PBE0-D3(BJ)//ωB97X-D3(BJ) predicts that the gas-phase dissociative ionization e⁻ + SnCl4(NCMe) → SnCl4⁺ + MeCN + 2 e⁻ (NCMe: acetonitrile) (remark: not checked against measurements) has a thermochemical threshold at 0 K of 11.36 eV.

B2GP-PLYP-D3(BJ)//ωB97X-D3(BJ) predicts that the gas-phase dissociative electron attachment e⁻ + Et2S2 → CH3CH2S⁻ + CH3CH2S (parent molecule: diethyl disulfide) (remark: not checked against measurements) has a thermochemical threshold at 0 K of 0.88 eV.

ωB97M-V//ωB97X-D3(BJ) predicts that the gas-phase dissociative electron attachment e⁻ + pyrrolidine → C4H8N (SMILES [CH]1CCCN1) + H⁻ (remark: not checked against measurements) has a thermochemical threshold at 0 K of 3.02 eV.

CCSD(T)//ωB97X-D3(BJ) gives the gas-phase DI process [CuBr]2 + e⁻ → CuBr + CuBr⁺ + 2 e⁻ (remark: not checked against measurements) a thermochemical threshold at 0 K of 12.00 eV.

PBE0-D3(BJ)//ωB97X-D3(BJ) gives the gas-phase dissociative electron attachment e⁻ + B(tBu)Cl2 → BCl2⁻ + tBu (remark: not checked against measurements) a thermochemical threshold at 0 K of 2.73 eV.

ωB97M-V//ωB97X-D3(BJ) gives the gas-phase dissociative electron attachment e⁻ + Ru(acac)(CO) → Ru(CO) + acac⁻ (acac: acetylacetonato) (remark: not checked against measurements) a thermochemical threshold at 0 K of 1.10 eV.

PBE0-D3(BJ)//ωB97X-D3(BJ) gives the gas-phase dissociative electron attachment e⁻ + Si(nPr)Cl3 → Si(nPr)Cl2 + Cl⁻ (remark: not checked against measurements) a thermochemical threshold at 0 K of 1.17 eV.

B2GP-PLYP-D3(BJ)//ωB97X-D3(BJ) predicts that the gas-phase ion-pair formation e⁻ + Co(CO)(NO)(PF3) → Co(CO)(PF3)⁺ + NO⁻ + e⁻ (remark: not checked against measurements) has a thermochemical threshold at 0 K of 8.28 eV.

r2SCAN-D4//ωB97X-D3(BJ) gives dissociative ionization of gaseous IrO2(OH)2 into IrO(OH)2 + O⁺ + 2 e⁻ by electron impact (remark: not checked against measurements) a thermochemical threshold at 0 K of 17.38 eV.

ωB97M-V//ωB97X-D3(BJ) gives the gas-phase dissociative ionization e⁻ + WF2Cl → WF2 + Cl⁺ + 2 e⁻ (remark: not checked against measurements; a ground state's spin is unsure) a thermochemical threshold at 0 K of 16.80 eV.

r2SCAN-D4//ωB97X-D3(BJ) gives the gas-phase dissociative ionization e⁻ + MnOF2 → MnOF + F⁺ + 2 e⁻ (remark: not checked against measurements; the double hybrid and the other functionals disagree) a thermochemical threshold at 0 K of 22.31 eV.

PBE0-D3(BJ)//ωB97X-D3(BJ) gives the gas-phase dissociative electron attachment e⁻ + Zn(OH)(iPr-amd) → Zn(iPr-amd) + OH⁻ (iPr-amd: N,N'-diisopropylacetamidinato) (remark: not checked against measurements) a thermochemical threshold at 0 K of 2.56 eV.

B2GP-PLYP-D3(BJ)//ωB97X-D3(BJ) gives the gas-phase dissociative ionization e⁻ + CF2CFCF2 → CF2=C=CF2⁺ + F + 2 e⁻ (parent molecule: pentafluoroallyl radical) (remark: not checked against measurements) a thermochemical threshold at 0 K of 12.66 eV.

r2SCAN-D4//ωB97X-D3(BJ) predicts that dissociative ionization of gaseous WF2Cl4 into WF2Cl3 + Cl⁺ + 2 e⁻ by electron impact (remark: not checked against measurements) has a thermochemical threshold at 0 K of 15.79 eV.

B2GP-PLYP-D3(BJ)//ωB97X-D3(BJ) gives the gas-phase ion-pair dissociation e⁻ + TaO(NH2)3 → Ta(NH2)3⁺ + O⁻ + e⁻ (remark: not checked against measurements) a thermochemical threshold at 0 K of 12.72 eV.

r2SCAN-D4//ωB97X-D3(BJ) predicts that the dissociative attachment of a free electron to GeHI (gas phase, products GeI⁻ and H) (remark: not checked against measurements) has a thermochemical threshold at 0 K of 1.08 eV.

CCSD(T)//ωB97X-D3(BJ) predicts that RuCl⁻ formation from gaseous RuCl(CO) by electron-induced dipolar dissociation with loss of CO⁺ (remark: not checked against measurements; a ground state's spin is unsure) has a thermochemical threshold at 0 K of 14.35 eV.

CCSD(T)//ωB97X-D3(BJ) gives the capture of a free electron by vapor-phase GaH(OH) with dissociation to GaH⁻ + OH (remark: not checked against measurements) a thermochemical threshold at 0 K of 2.81 eV.

r2SCAN-D4//ωB97X-D3(BJ) gives gas-phase negative ion formation via e⁻ + SnClI2 → SnClI + I⁻ (remark: not checked against measurements) a thermochemical threshold at 0 K of -1.93 eV.

PBE0-D3(BJ)//ωB97X-D3(BJ) predicts that the H-loss channel giving CH2FCHCH⁻ in DEA to gaseous CH2FCH=CH2 (parent molecule: 3-fluoropropene) (remark: not checked against measurements) has a thermochemical threshold at 0 K of 3.56 eV.

ωB97M-V//ωB97X-D3(BJ) gives the gas-phase EI fragmentation YCl2(SH) + e⁻ → [YCl(SH)]⁺ + Cl + 2e⁻ (remark: not checked against measurements) a thermochemical threshold at 0 K of 11.76 eV.

PBE0-D3(BJ)//ωB97X-D3(BJ) predicts that the gas-phase dissociative electron attachment e⁻ + InF3(PMe3) → InF2(PMe3) + F⁻ (remark: not checked against measurements) has a thermochemical threshold at 0 K of 1.48 eV.

r2SCAN-D4//ωB97X-D3(BJ) predicts that the gas-phase dissociative electron attachment e⁻ + Co(CO)2(NO)(NH3) → Co(CO)2(NO)⁻ + NH3 (remark: not checked against measurements) has a thermochemical threshold at 0 K of -0.93 eV.

B2GP-PLYP-D3(BJ)//ωB97X-D3(BJ) gives the gas-phase dissociative ionization e⁻ + TiCpF2 → TiCpF⁺ + F + 2 e⁻ (remark: not checked against measurements) a thermochemical threshold at 0 K of 12.55 eV.

r2SCAN-D4//ωB97X-D3(BJ) predicts that the gas-phase dissociative electron attachment e⁻ + SiCl2(OtBu) → SiCl(OtBu) + Cl⁻ (remark: not checked against measurements) has a thermochemical threshold at 0 K of -0.51 eV.

ωB97M-V//ωB97X-D3(BJ) gives the gas-phase ion-pair formation e⁻ + AlMe2(NHtBu) → AlMe(NHtBu)⁺ + CH3⁻ + e⁻ (remark: not checked against measurements) a thermochemical threshold at 0 K of 9.30 eV.

ωB97M-V//ωB97X-D3(BJ) predicts that the dissociative attachment of a free electron to BCl2(NH2) (gas phase, products BCl(NH2)⁻ and Cl) (remark: not checked against measurements) has a thermochemical threshold at 0 K of 4.51 eV.

B2GP-PLYP-D3(BJ)//ωB97X-D3(BJ) predicts that the gas-phase dissociative ionization e⁻ + LaCl3(SMe2) → LaCl2(SMe2)⁺ + Cl + 2 e⁻ (remark: not checked against measurements) has a thermochemical threshold at 0 K of 10.66 eV.

r2SCAN-D4//ωB97X-D3(BJ) gives the gas-phase dissociative ionization e⁻ + GeCl3(NEtMe) → GeCl3⁺ + NEtMe + 2 e⁻ (remark: not checked against measurements) a thermochemical threshold at 0 K of 11.32 eV.

B2GP-PLYP-D3(BJ)//ωB97X-D3(BJ) predicts that the dissociative attachment of a free electron to CH4 (gas phase, products CH3⁻ and H) (remark: not checked against measurements) has a thermochemical threshold at 0 K of 4.41 eV.

ωB97M-V//ωB97X-D3(BJ) gives the gas-phase DEA reaction e⁻ + PS → P + S⁻ (remark: not checked against measurements) a thermochemical threshold at 0 K of 2.48 eV.

PBE0-D3(BJ)//ωB97X-D3(BJ) predicts that the gas-phase dissociative electron attachment e⁻ + CF3COMe → CF3 + CH3CO⁻ (parent molecule: 1,1,1-trifluoroacetone) (remark: not checked against measurements) has a thermochemical threshold at 0 K of 3.19 eV.